crystal; space group; system; method; density of states within about 0.2 eV of the Fermi level [states/eV per atom]
VN; P-62m; -; revPBE; 0.273
ordered CdGeS0.5Se0.5Te; Pmm2; -; DFT-r2SCAN; 0.012
L10 AuCu; -; (001)-plane biaxial strain: -1%; PBE+SOC; 0.269
Mo3C; Cmcm; 6 GPa; r2SCAN+rVV10; 0.584